DFT results

Crystal; System; Theory; Remark; log₁₀(k_−1/s⁻¹), reverse step, per site with θ = 1 for each reacting adsorbate, T = 300 °C
AlH3Br* -> AlH3* + Br* on γ-TiAl(110) with Al termination; -; harmonic transition-state theory on rev-vdW-DF2; this method missed its lab check on barriers; 11.9
C–O cleavage step CO(a) → C(a) + O(a) on the Mo(110) facet precovered by CO at a surface density of 7.1 per nm²; supercell area of 1.12 nm²; harmonic transition-state theory on r²SCAN+rVV10//rev-vdW-DF2; "the same calculation in rev-vdW-DF2 missed its lab check on clean surfaces' barriers; the layer rearranges into a higher form than its reference, and a lower one may exist; the barrier may be too high, as the path starts above the reactants' lowest state"; -15.0